Calculated properties

Task: estimate the r²SCAN result for Hf6CoGa2 (space group P-62m).
Answer: plasma frequency 3.71 eV, rms Fermi velocity 3.00 ×10⁵ m/s, resistivity times mean free path 12.4 ×10⁻¹⁶ Ω m², lowest plasma frequency 2.18 eV, highest plasma frequency 5.64 eV and resistivity times mean free path along best axis 6.21 ×10⁻¹⁶ Ω m²

Q: What does r2SCAN+U shifted to the HSE06 gap give for ZnMn(SeO4)2 (space group I-4m2)?
A: The refractive index at 589 nm (across c) is 1.87 and the refractive index at 589 nm (along c) is 1.98.

Q: What does r2SCAN + spin-orbit coupling give for RbCaZrF7 (space group Cmcm)?
A: The valence spin splitting is 0.00 meV, the valence spin splitting coefficient α is 0.00 eV Å, the conduction spin splitting is 0.00 meV and the conduction spin splitting coefficient α is 0.00 eV Å.

Q: What does r²SCAN give for PdAu2In6 (space group Immm)?
A: The nearest neighbours (Pd–In) is 2.76 Å and the nearest neighbours (Au–In) is 2.83 Å.